First-principles data

* polar orthorhombic HfO₂ (Pca2₁), yttrium dopant on a hafnium site paired with a silicon dopant on a hafnium site, charge 0, spin 1/2, about C1 symmetry, nucleus: O with 3 Hf at 2.08 to 2.22 Å and 1 O at 2.19 Å, 2.19 Å from the atom with the most spin: HSE06 (remark: a lower, rearranged state exists; the electron may be partly the host's own) ¹⁷O A-tensor eigenvalue of smallest magnitude -7.94 MHz, ¹⁷O A-tensor eigenvalue of intermediate magnitude -9.23 MHz, ¹⁷O principal hyperfine coupling constant (largest in magnitude) -180 MHz, core-polarisation term of the isotropic ¹⁷O HFCC 49.0 MHz
* α-Al2O3 (R-3c), Zn on Al's site next to Zn on Al's site, charge +1, spin 3/2, about C1 symmetry, nucleus: O with 3 Al at 1.89 to 1.96 Å and 1 Zn at 2.14 Å, 2.48 Å from the atom with the most spin: HSE06 (remark: the ground state is unsure) ¹⁷O A-tensor eigenvalue of smallest magnitude 10.9 MHz, ¹⁷O A-tensor eigenvalue of intermediate magnitude 11.3 MHz, ¹⁷O principal hyperfine coupling constant (largest in magnitude) -57.9 MHz, core-polarisation term of the isotropic ¹⁷O HFCC 19.5 MHz